First-principles data

Task: estimate the LAK result for Li2RhIn [F-43m] (r2SCAN structure).
Answer: resistivity–mean free path product, constant-λ approximation 10.5 ×10⁻¹⁶ Ω m²

Q: What does HSE06 ΔSCF on r2SCAN+rVV10 geometries give for an N atom (bonded to 3 H, and to Si of the surface; donating an H bond to N) of intact adsorbed NH3 on a-Si3N4 surface at coverages of 4.3 nm⁻² for NH2 and 4.3 nm⁻² for NH (0.86 nm⁻² coverage) (remark: its lab check passed, but had no case like this; one small patch, and a learned potential made the glass; the surface is metastable, as it has a lower form)?
A: The BE(N 1s) relative to E_vac of the surface prior to adsorption (single-line experimental calibration) is 404.67 eV and the N 1s core-level shift with respect to the substrate line is 3.59 eV.

Q: What does RPBE give for S on a Ni site at the Σ9 (221)[1-10] symmetric tilt grain boundary of CsCl-structured NiAl (1 solute atom per 0.74 nm²) (remark: not checked against measurements)?
A: The min E_seg vs. substitutional solute in bulk NiAl (E_seg < 0: segregation favored) is -1.03 eV.

Task: estimate the ωB97X-D3(BJ) result for the vapor-phase abstraction reaction of SiH2Cl2 with hydrogen atoms producing SiHCl2 and H2.
Answer: entropy of activation at 298 K and 1 bar (doublet pathway, from separated reactants) -81.3 J/(mol K) and vibrational zero-point component of Δ‡H on the doublet PES referenced to the separated reactants -3.7 kJ mol⁻¹

Task: estimate the rev-vdW-DF2//r2SCAN+rVV10 result for MoCl5 adsorbed on a full inhibitor layer of hexafluoroacetylacetone (enol) (bound by Hhfac → C5HO2F6* + ½ H2; 2.8 per nm²) on bare TiN(100) (1.78 nm² cell) (remark: not checked against measurements; the adsorbed precursor is ionized, so this holds only at about one per cell).
Answer: molecular adsorption energy (negative if bound) -0.60 eV

Q: What does RPA+rSE@PBEsol//r2SCAN+rVV10 give for AlMe3 adsorbed on aminated monoclinic HfO2(001), with 3.8 bridging NH2 and 3.8 bridging OH per nm² (coverage 0.95 per nm², intact) (remark: not checked against measurements; counts from the monomer, though the vapour can be largely dimers; the surface is metastable, as it has a lower form)?
A: The adsorption energy, defined as E(adsorbate/surface) − E(surface) − E(free adsorbate) is -1.54 eV.

Task: estimate the HSE result for a Ce_C center in carbon (C) [Fd-3m, cubic] (in the q = +2 charge state) (remark: from a small supercell, whose images affect the defect strongly).
Answer: distance between Ce and its nearest C neighbour 1.84 Å, Ce–C stretching force constant for the nearest C atom 30.3 eV/Å², distance from Ce to each of its 2nd to 4th closest C neighbours 1.99 Å and bond-stretching force constant between cerium and each of its 2nd to 4th closest carbon atoms 23.8 eV/Å²

Task: estimate the HSE06-D3(BJ)//r2SCAN+rVV10 result for the ligand transfer F* + Zn(CH3)2 → CH3* + ZnF(CH3), which hands CH3 to a top Al atom (originally bonded to 3 O and 3 F) on fluorinated α-Al2O3(0001), with 15.3 F per nm² (1.37 nm² cell) (remark: not checked against measurements; a surface atom is also pulled from its site).
Answer: reaction energy from the separated reactants to the adsorbed products, before desorption 1.16 eV

Task: estimate the harmonic transition-state theory on r2SCAN+rVV10//rev-vdW-DF2 result for the carbon-depositing step CH2C(O)CHC(C)O* → CH2C(O)CHCO* + C* on the (10-11) face of ruthenium (remark: the same calculation in rev-vdW-DF2 missed its lab check on barriers).
Answer: base-10 logarithm of the forward reaction rate constant in s⁻¹ at 200 °C -2.3, base-10 logarithm of the forward reaction rate constant in s⁻¹ at 300 °C 0.6, base-10 logarithm of the forward reaction rate constant in s⁻¹ at 400 °C 2.7 and log10 kb (s⁻¹ per site, unit coverages) at 300 °C -8.7

Q: What does PBEsol + transition-state theory with r2SCAN vibrations give for the vacancy left by removing one Si atom from the Si-terminated (101) surface of MnP-type NiSi (top atoms rearranged into the most stable geometry found in the bulk-terminated surface cell) (remark: the same calculation in r2SCAN missed its lab check on pure metals' adatoms; this form of the face wouldn't be stable in equilibrium)?
A: The log10 of the [010]-direction defect diffusion coefficient in cm²/s at 300 °C is -5.7, the log10 surface mass diffusivity δD [cm³/s], stoichiometric crystal, [010] direction, 100 °C is -25.5, the log10 surface mass diffusivity δD [cm³/s], stoichiometric crystal, [010] direction, 300 °C is -20.9 and the log10 surface mass diffusivity δD [cm³/s], stoichiometric crystal, [010] direction, 400 °C is -19.6.

Q: What does r²SCAN give for a Ge_Al center in zinc-blende aluminum arsenide (charge +1, atom: As with 1 Ge at 2.46 Å and 3 Al at 2.49 Å, 2.5 Å from the defect)?
A: The As Bader charge q (ground state) is -1.51 e and the change in As Bader charge relative to the perfect crystal is 0.50 e.

Q: What does r2SCAN+rVV10 give for Mo(NMe2)4 adsorbed on Si(100)-(2×1), with one H on each dimer atom (0.85 intact molecules per nm²) (remark: not checked against measurements; the gap nearly closes, so it's sensitive to the cell and method)?
A: The adsorption energy, defined as E(adsorbate/surface) − E(surface) − E(free adsorbate) is -0.71 eV.

Task: estimate the scalar-relativistic r2SCAN result for the isolated neutral Ir–Hg diatomic system (most stable electronic state found within the spin-unrestricted approach).
Answer: excess of α over β electrons at an interatomic distance of 0.5 Å 1, excess of α over β electrons at an interatomic distance of 0.6 Å 1, excess of α over β electrons at an interatomic distance of 0.7 Å 1, excess of α over β electrons at an interatomic distance of 0.8 Å 1, excess of α over β electrons at an interatomic distance of 0.9 Å 1 and excess of α over β electrons at an interatomic distance of 1 Å 1

Q: What does B2GP-PLYP-D3(BJ)//ωB97X-D3(BJ) give for the gas-phase dissociative electron attachment e⁻ + ZnH(SiMe3) → Zn(SiMe3) + H⁻ (remark: not checked against measurements)?
A: The thermodynamic threshold energy at 0 K is 2.57 eV.

Task: estimate the r2SCAN+rVV10 result for the band of the O-H stretch of OH bonded to Si (2 modes per cell) at the reacting site before the step O-H* + SiH3(NiPr2) → O-SiH3* + HNiPr2 on a-SiO2 with 4.1 surface OH sites per nm² (cell area 1.5 nm²) (remark: such values missed their lab check in r2SCAN+rVV10; one small patch, and a learned potential made the glass).
Answer: intensity-weighted centroid of the harmonic frequencies 3847 cm⁻¹, anharmonic frequency (Morse estimate) 3663 cm⁻¹ and harmonic frequency of the deuterated isotopologue (D replacing H) 2802 cm⁻¹

Q: What does r2SCAN+rVV10 give for initially bare Mo(110), after adsorbing 3.6 Cl per nm² (0.84 nm² cell) (remark: from a provisional projection)?
A: The average back-bond ICOHP to Mo before surface modification (bonds that stay intact, surface Mo that receives 1 added Cl) is -2.27 eV and the mean ICOHP of remaining molybdenum–molybdenum back bonds after the modification at surface Mo attached to 1 added Cl is -2.16 eV.